Calculated properties

We ran r²SCAN on BaAsS2 (C2) and found that its r2SCAN gap without SOC is 1.57 eV.